First-principles data

[hybrid DFT (HSE06)] Ti8AlS9 in R3m, close pair (remark: doubtful: it includes the strain energy of another functional's geometry): E(pair) − E(isolated defects) = 0.039 eV
[hybrid DFT (HSE06)] Nb2Ti8C7N in Cc, distant dopant pair (remark: doubtful: it includes the strain energy of another functional's geometry): E(pair) − E(isolated defects) = -0.022 eV